PBEsol predicts that MgMoN2 (P63/mmc) (+3% biaxial strain in the (10-10) plane) (remark: without LO-TO splitting) has a highest zone-center phonon of 739 cm⁻¹. SOGGA predicts that triclinic Sn3As2SeS5 (P1) (under biaxial strain of +1% in the (010) plane) (remark: without LO-TO splitting) has a highest zone-center phonon of 350 cm⁻¹. PBEsol predicts that tetragonal Eu4Sb2O (I4/mmm) (remark: without LO-TO splitting) has a highest zone-center phonon of 317 cm⁻¹. r2SCAN gives Ag2Zn2AlGaTe6 (P1) (at 1.5 GPa) (remark: without LO-TO splitting) a highest zone-center phonon of 335 cm⁻¹. SG4 gives monoclinic Zn2Cd2Se3Te (Pm) (remark: without LO-TO splitting) a highest zone-center phonon of 205 cm⁻¹. r2SCAN gives Hf3CN2 (I4/mmm) (remark: without LO-TO splitting) a highest zone-center phonon of 583 cm⁻¹. r2SCAN gives Al2B2P3As (P3m1) (remark: without LO-TO splitting) a highest zone-center phonon of 730 cm⁻¹. r²SCAN+D3(BJ)-ATM predicts that tetragonal Li5PS (P4/mmm) (under uniaxial strain of +1.6% in the [001] direction) (remark: without LO-TO splitting) has a highest zone-center phonon of 493 cm⁻¹. r2SCAN gives orthorhombic In5GaP5Sb (Pmm2) (remark: without LO-TO splitting) a highest zone-center phonon of 335 cm⁻¹. SevenNet-0 (machine-learned potential) gives hexagonal TaAuZn4 (P6/mmm) (remark: without LO-TO splitting) a highest zone-center phonon of 229 cm⁻¹. MEAM (force field) predicts that Si5C (P3m1) (at 4 GPa) (remark: without LO-TO splitting) has a highest zone-center phonon of 848 cm⁻¹. MACE-MPA-0 (machine-learned potential) gives MgGa2HfO6 (R3) (remark: without LO-TO splitting) a highest zone-center phonon of 659 cm⁻¹. PBEsol predicts that triclinic Bi4O7 (P-1) (under biaxial strain of -1.5% in the (100) plane) (remark: without LO-TO splitting) has a highest zone-center phonon of 636 cm⁻¹. PBEsol gives orthorhombic Cu6SnWSe4S4 (Imm2) (under biaxial strain of +0.8% in the (010) plane) (remark: without LO-TO splitting) a highest zone-center phonon of 424 cm⁻¹. r2SCAN gives tetragonal Mn3FeNi2 (P4/mmm) (under biaxial strain of -3% in the (110) plane) (remark: without LO-TO splitting) a highest zone-center phonon of 331 cm⁻¹. rVV10 gives monoclinic SnWMoTe6 (Cm) (remark: without LO-TO splitting) a highest zone-center phonon of 238 cm⁻¹.